Computed values

Formula & Space group & System & Method & Remark & Result \\
\hline
CoPt4Ni3Si4 & Pm & +1.5% biaxial strain in the (001) plane & r2SCAN & - & distance from Ni to its farthest first-shell neighbor 2.848 Å; strain component in the direction normal to (001) -1.542 % \\
Pd6MnNiS8 & P2/m & uniaxially strained by +1% along [100] & r2SCAN & - & distance from Ni to its farthest first-shell neighbor 2.210 Å; mean transverse strain ε_trans -0.332 % \\
Mn3Fe3PdNi & Cmcm & under 4.5 GPa & PBEsol & - & distance from Ni to its farthest first-shell neighbor 2.420 Å; ΔV/V0 -2.252 % \\
La4NiO8 & Cmmm & - & r2SCAN & - & distance from Ni to its farthest first-shell neighbor 2.001 Å \\
Zr3NiO & Cmcm & under biaxial strain of +0.75% in the (010) plane & r2SCAN & - & distance from Ni to its farthest first-shell neighbor 2.661 Å; strain component in the direction normal to (010) -0.603 % \\
Mo2WCo5Ni4 & Pmm2 & under 2 GPa & r2SCAN & - & distance from Ni to its farthest first-shell neighbor 2.578 Å; ΔV/V0 -0.717 % \\
Ca2NiN2 & C2/m & uniaxially strained by -1% along [010] & r2SCAN & - & distance from Ni to its farthest first-shell neighbor 1.895 Å \\
Co4NiCu5 & Cm & under biaxial strain of +1.2% in the (100) plane & PBEsol & - & distance from Ni to its farthest first-shell neighbor 2.552 Å; strain component in the direction normal to (100) -1.030 % \\
Fe2Pt5Ni3 & C2/m & uniaxially strained by +2% along [010] & PBEsol & - & distance from Ni to its farthest first-shell neighbor 2.752 Å; mean transverse strain ε_trans -0.754 % \\
Zr2CoNi3Ge3 & Amm2 & under biaxial strain of +1% in the (001) plane & r2SCAN & - & distance from Ni to its farthest first-shell neighbor 2.925 Å; strain component in the direction normal to (001) -0.730 % \\
W2Ru3Ni & Cm & -1.2% biaxial strain in the (100) plane & r2SCAN & - & distance from Ni to its farthest first-shell neighbor 2.938 Å; strain component in the direction normal to (100) 1.421 % \\
Nb6Cr5Ni & Immm & -2.4% uniaxial strain along [001] & r2SCAN & - & distance from Ni to its farthest first-shell neighbor 2.723 Å; mean transverse strain ε_trans 0.981 % \\
NbW3Ni4Ge4 & Pm & +0.75% biaxial strain in the (001) plane & r2SCAN & - & distance from Ni to its farthest first-shell neighbor 2.388 Å; strain component in the direction normal to (001) -0.795 % \\
nickel trialuminide & Pmmm & under biaxial strain of -1.6% in the (001) plane & r2SCAN & - & distance from Ni to its farthest first-shell neighbor 2.789 Å; strain component in the direction normal to (001) 2.444 % \\
Hf2ZrNi4Si4 & Immm & -1% uniaxial strain along [001] & r2SCAN & - & distance from Ni to its farthest first-shell neighbor 2.786 Å; mean transverse strain ε_trans 0.223 % \\
MnFeNi2 & Pmmm & uniaxially strained by +1.5% along [001] & PBEsol & not the ground state; doubtful & distance from Ni to its farthest first-shell neighbor 2.505 Å \\
BaNiO2 & Cmcm & - & HSE06 & - & distance from Ni to its farthest first-shell neighbor 1.878 Å \\
TaNi3 & Pmmn & uniaxially strained by +2% along [100] & r2SCAN & - & distance from Ni to its farthest first-shell neighbor 2.652 Å; mean transverse strain ε_trans -0.518 % \\
V5Rh6Ni & Immm & uniaxially strained by -3% along [100] & r2SCAN & - & distance from Ni to its farthest first-shell neighbor 2.701 Å; mean transverse strain ε_trans 1.230 % \\
FeNi2Te4 & C2/m & +1% biaxial strain in the (100) plane & PBEsol & - & distance from Ni to its farthest first-shell neighbor 2.721 Å; strain component in the direction normal to (100) -0.993 % \\
Fe3Co2Ni7 & C2 & +1% biaxial strain in the (001) plane & PBEsol & - & distance from Ni to its farthest first-shell neighbor 2.504 Å; strain component in the direction normal to (001) -0.532 % \\
ordered MgNi5As1.5P0.5 & C2 & under biaxial strain of +3% in the (010) plane & r2SCAN & - & distance from Ni to its farthest first-shell neighbor 2.721 Å; strain component in the direction normal to (010) -3.337 % \\
PtCo2PdNi4 & Pmmm & - & PBEsol & - & distance from Ni to its farthest first-shell neighbor 2.546 Å \\
ZrNiGe & Pnma & +1% uniaxial strain along [100] & r2SCAN & - & distance from Ni to its farthest first-shell neighbor 3.141 Å; mean transverse strain ε_trans -0.248 % \\
CrNi3 & Pmmm & under biaxial strain of +1% in the (001) plane & PBEsol & - & distance from Ni to its farthest first-shell neighbor 2.482 Å; strain component in the direction normal to (001) -0.709 % \\
NiAu2 & C2/m & under 4 GPa & PBEsol & - & distance from Ni to its farthest first-shell neighbor 2.812 Å; ΔV/V0 -2.031 % \\
Co5Ni3 & Cmmm & uniaxially strained by +2.25% along [100] & r2SCAN & - & distance from Ni to its farthest first-shell neighbor 2.512 Å; mean transverse strain ε_trans -0.930 % \\
ordered Cu2NiSi0.5Ge0.5O5 & Cm & uniaxially strained by +2.25% along [001] & r2SCAN & - & distance from Ni to its farthest first-shell neighbor 2.165 Å; mean transverse strain ε_trans -0.779 % \\
CoPt3Ni2Si3 & Imm2 & - & r2SCAN & - & distance from Ni to its farthest first-shell neighbor 2.872 Å \\
ZnNi5 & Cmmm & uniaxially strained by -1.5% along [100] & PBEsol & - & distance from Ni to its farthest first-shell neighbor 2.508 Å; mean transverse strain ε_trans 0.588 % \\
CoPd2NiSi4 & Pm & under biaxial strain of -3% in the (001) plane & r2SCAN & - & distance from Ni to its farthest first-shell neighbor 2.762 Å; strain component in the direction normal to (001) 2.411 % \\
RuNi5 & Amm2 & - & PBEsol & - & distance from Ni to its farthest first-shell neighbor 2.566 Å \\